Computed values

Compound, System, Functional, ⁶⁷Zn electric quadrupole coupling e²qQ/h [MHz], Spin-up minus spin-down electron count in the atom's Voronoi cell [electrons]
wurtzite zinc oxide, "vacancy–Si defect pair (V(Zn)–Si(Zn)), charge +2, spin 1, about Cs symmetry, nucleus: Zn with 4 O at 1.94 to 2.00 Å, 2.0 Å from the atom with the most spin, mean of 2 alike, the lower in isotropic coupling's size of 2 such", r2SCAN on HSE06 geometries, 12.4, 0.013